{"formula": "Al2 As3 Ga1", "sg": "Cc, No. 9", "case": "Mg dopant on a Ga site", "xc": "DD-RSH-CAM", "transition level above valence band (0/-1) [eV]": 0.05, "transition level below conduction band (0/-1) [eV]": 2.11}
{"formula": "O6 Pb1 Ti2", "sg": "C2/m, No. 12", "case": "Pb interstitial", "xc": "HSE", "remark": "further charges may be stable", "transition level above valence band (+1/0) [eV]": 2.22, "transition level below conduction band (+1/0) [eV]": 0.00}